compound & space group & functional & remark & result & experiment \\
\hline
FePd3 & I4/mmm, #139 & DFT-PBEsol & - & elastic constant C12 175.8 GPa; elastic constant C13 170.9 GPa; elastic constant C33 263.4 GPa; elastic constant C44 106.3 GPa; largest spin moment on one atom 3.272 μB; Poisson's ratio (Hill average) 0.337 & FePd3 (Cu3Au type, Pm-3m): ordered moment 2.7 μB (for Fe) \\
Pd2Ni & I4/mmm, #139 & DFT-PBEsol & - & elastic constant C12 127.4 GPa; elastic constant C13 183.5 GPa; elastic constant C33 251.9 GPa; elastic constant C44 115.5 GPa; largest spin moment on one atom 0.909 μB; Poisson's ratio (Hill average) 0.337 & - \\
CrMnIrSi & F-43m, #216 & DFT-PBEsol & doubtful & elastic constant C12 189.4 GPa; elastic constant C44 133.2 GPa; largest spin moment on one atom 2.811 μB; Poisson's ratio (Hill average) 0.307; longitudinal speed of sound in a polycrystal 5.867 km/s; transverse speed of sound in a polycrystal 3.098 km/s & - \\
TiCoNiCu & P4mm & DFT-PBEsol & - & elastic constant C12 201.2 GPa; elastic constant C13 142.0 GPa; elastic constant C33 315.6 GPa; elastic constant C44 94.45 GPa; largest spin moment on one atom 0.343 μB; Poisson's ratio (Hill average) 0.355 & - \\